At the r2SCAN+rVV10 level, a shorted capacitor of wurtzite Zn0.67Mg0.33O (0001) between Ta-ended TaC(111) electrodes (8 cation planes thick, ordered alloy with zigzag chains of the rarer cation, rock-salt TaC strained to fit the film, single domain, at the interface that the polarization points away from) (remark: not checked against measurements; an interface reacted) shows an areal density of O(film)–Ta(electrode) contacts of 18.4 per nm², a minimum distance between O in the film and Ta in the electrode of 2.05 Å, a mean interfacial bond length between film O and electrode Ta of 2.06 Å, an areal density of Zn(film)–Ta(electrode) contacts of 22.0 per nm², a minimum distance between Zn in the film and Ta in the electrode of 2.88 Å and a mean interfacial bond length between film Zn and electrode Ta of 3.05 Å.